Hf-site Si in an o-phase Hf0.5Zr0.5O2 capacitor with W(001) top and bottom electrodes, interface 1, 1.0 Å from the electrode's outermost plane, site with 6 O neighbours, 7.5×10¹³ per cm² | DFT-PBEsol (remark: one site in one model; the defect moves or rebonds away from this site; includes a wider rearrangement of the stack; the oxide holds a little charge at the Fermi level; only its sign was checked against measurements) | change in the barrier to electrons at the gate electrode (positive when the effective work function goes up): 0.12 eV
O_i in a supercell of m-HfO2(010) between W(110) electrode slabs, depth in electrode 2.5 Å (from interface 1), sheet density 9.4×10¹³ cm⁻² | DFT-HSE06 (remark: one site in one model; only its sign was checked against measurements) | change in the barrier to electrons at the gate electrode (positive when the effective work function goes up): 0.03 eV
Ti vacancy in a stack of monoclinic HfO2(010) between TiN(001) electrodes with 3.7 more O per nm², electrode surface layer at interface 1, local coordination 5×N + 1×O, areal concentration 9.4×10¹³ cm⁻² | DFT-PBEsol (remark: one site in one model; only its sign was checked against measurements) | change in the barrier to electrons at the gate electrode (positive when the effective work function goes up): -0.03 eV
Y on Al's site in a stack of amorphous Al2O3 between TiN(001) electrodes with 5.2 more O per nm², 3.6 Å from the electrode's outer plane at interface 1, in the amorphous Al2O3, at a site bonded to 1 N + 5 O, 8.6×10¹³ per cm² | DFT-PBEsol (remark: one site in one model; the defect moves or rebonds away from this site; includes a wider rearrangement of the stack; another form of the defect shifts it differently; only its sign was checked against measurements) | change in the barrier to electrons at the gate electrode (positive when the effective work function goes up): -0.93 eV
O_i in an a-HfO2 stack with TaN(001) electrodes on both sides, 2.1 Å from the outermost electrode layer at interface 1, areal density 8.0×10¹³ cm⁻² | LAK (remark: one site in one model; only its sign was checked against measurements) | change in the barrier to electrons at the gate electrode (positive when the effective work function goes up): -0.06 eV
V_N in a TaN(001)/a-Al2O3/TaN(001) stack, electrode surface layer at interface 1, local coordination 1×Al + 5×Ta, areal concentration 8.0×10¹³ cm⁻² | DFT-PBEsol (remark: one site in one model; includes a wider rearrangement of the stack; another form of the defect shifts it differently; only its sign was checked against measurements) | change in the barrier to electrons at the gate electrode (positive when the effective work function goes up): 0.01 eV
O vacancy in a TiN(111)/orthorhombic Hf0.5Zr0.5O2/TiN(111) stack with 5.6 extra O atoms per nm², 6.3×10¹³ defects/cm² in orthorhombic Hf0.5Zr0.5O2, on sites bonded to 1 Hf and 2 Zr, 3.8 Å from the electrode's outermost atomic layer at interface 2 | DFT-r2SCAN (remark: one site in one model; the oxide holds a little charge at the Fermi level; only its sign was checked against measurements) | change in the barrier to electrons at the gate electrode (positive when the effective work function goes up): 0.02 eV
interstitial F in a stack of monoclinic ZrO2(010) between TiN(001) electrodes, 1.9 Å from the electrode's outer plane at interface 1, 9.2×10¹³ per cm² | DFT-PBEsol (remark: one site in one model; the defect moves or rebonds away from this site; the oxide holds a little charge at the Fermi level; only its sign was checked against measurements) | change in the barrier to electrons at the gate electrode (positive when the effective work function goes up): 0.05 eV
La on Hf's site in a stack of amorphous HfO2 between Ti3AlC(001) electrodes, 2.7 Å from the electrode's outer plane at interface 1, at a site bonded to 1 Al + 5 O, 7.2×10¹³ per cm² | DFT-PBEsol (remark: one site in one model; the oxide holds a little charge at the Fermi level; only its sign was checked against measurements) | change in the barrier to electrons at the gate electrode (positive when the effective work function goes up): 0.10 eV
F on O's site in a stack of amorphous SiO2 between TaN(001) electrodes with 4.0 more O per nm², 2.5 Å from the electrode's outer plane at interface 1, at a site bonded to 1 Si + 1 Ta, 8.0×10¹³ per cm² | DFT-PBEsol (remark: one site in one model; only its sign was checked against measurements) | change in the barrier to electrons at the gate electrode (positive when the effective work function goes up): -0.29 eV
O substituting for N in a stack of amorphous SiO2 sandwiched between TiN(001) electrodes, with 1.7 nm⁻² of excess O, 4.2 Å into the electrode, measured from interface 2, bonded to 6×Ti, 8.6×10¹³/cm² | DFT-PBEsol (remark: one site in one model; only its sign was checked against measurements) | change in the barrier to electrons at the gate electrode (positive when the effective work function goes up): -0.02 eV
La on Si's site in a stack of amorphous SiO2 between Mo(110) electrodes with 1.8 more O per nm², interface 1, a-SiO2 side, 3.9 Å from the electrode's surface plane, site bonded to 4 O, 8.9×10¹³ /cm² | DFT-HSE06 (remark: one site in one model; the defect moves or rebonds away from this site; includes a wider rearrangement of the stack; only its sign was checked against measurements) | change in the barrier to electrons at the gate electrode (positive when the effective work function goes up): 0.54 eV